First-principles data

We ran collision theory for hard spheres 5 Å across on the gas-phase reaction WF6 + Si(O)(OSiH3)2 → W(OSiF(OSiH3)2)F5 (second reactant: a molecular model of a silanone, which is an Si=O; surface modeled: silica) (remark: not checked against measurements; no saddle was found, and the real rate may be far lower) and found that its log10 of an upper limit on the rate constant (cm³ molecule⁻¹ s⁻¹) at 100 °C in the high-pressure limit is -9.6, its log10 of an upper limit on the rate constant (cm³ molecule⁻¹ s⁻¹) at 200 °C in the high-pressure limit is -9.6, its log10 of an upper limit on the rate constant (cm³ molecule⁻¹ s⁻¹) at 300 °C in the high-pressure limit is -9.6 and its log10 of an upper limit on the rate constant (cm³ molecule⁻¹ s⁻¹) at 400 °C in the high-pressure limit is -9.5.
When the gas-phase ligand exchange Ni(CH2CHCH2)Cp + Al(CH3)3 → Ni(CH3)Cp + Al(CH2CHCH2)(CH3)2 is calculated with collision-limit rate theory on PW6B95-D3(BJ)//ωB97X-D3(BJ) (remark: not checked against measurements; no saddle was found, and the real rate may be far lower; needs a change of spin, so may be far slower), the upper bound on log10(k$_∞$/cm³ molecule⁻¹ s⁻¹) on the triplet surface at 100 °C is -20.7, the upper bound on log10(k$_∞$/cm³ molecule⁻¹ s⁻¹) on the triplet surface at 200 °C is -17.8, the upper bound on log10(k$_∞$/cm³ molecule⁻¹ s⁻¹) on the triplet surface at 300 °C is -15.9 and the upper bound on log10(k$_∞$/cm³ molecule⁻¹ s⁻¹) on the triplet surface at 400 °C is -14.6.